r²SCAN+rVV10//rev-vdW-DF2 run on dissociation RuO4* → RuO3* + O* on the mixed Ru/Si-terminated RuSi(110) surface (CsCl structure) precovered with 4.1 N(CH3)2 per nm², 0.97 nm² cell (remark: the same calculation in rev-vdW-DF2 missed its lab check on clean surfaces' barriers; the surface itself rearranges; the layer rearranges into a higher form than its reference, and a lower one may exist; only an estimate, as no saddle converged) finished: saddle-point energy with respect to the gaseous reactant = -3.88 eV, difference in gas-referenced transition-state energy between the covered and clean surfaces (covered − clean) = 0.66 eV
RPBE//rev-vdW-DF2 run on elementary step CH3CH(CH3)OH* → CH3CH(CH2)OH* + H* on CO-covered Ru(0001) with 9.8 preadsorbed CO per nm², 1.02 nm² cell (remark: any barrier to entering the layer is left out) finished: saddle-point energy with respect to the gaseous reactant = 1.93 eV
RPBE//rev-vdW-DF2 run on the reaction Mo(C6H6)(CO)3* → Mo(CO)3* + C6H6* on Mo(110) precovered with 9.1 NH per nm², 1.75 nm² cell (remark: counts from the reactant's rearranged layer; the top may be too high, as its layer is in a higher form than the reactant's; only an estimate, as no saddle converged) finished: saddle-point energy with respect to the gaseous reactant = 1.19 eV
RPBE//rev-vdW-DF2 run on elementary step *SiClF3 → *SiClF2 + *F on tetragonal-phase MoSi2(110) with mixed Mo/Si termination (remark: DFT didn't follow the whole path) finished: saddle-point energy with respect to the gaseous reactant = 0.99 eV